First-principles data

| crystal | space group | case | method | remark | result |
|---|---|---|---|---|---|
| HfSTe | #164 | - | r2SCAN+D3(BJ) | doubtful | density of states within about 0.4 eV of the Fermi energy 0.234 states/eV per atom |
| IrGeP | Pmn21 | neutral Ge vacancy, 24-atom cell, from the pure elements | r2SCAN-L | doubtful: it includes the strain energy of another functional's geometry | formation energy 2.50 eV |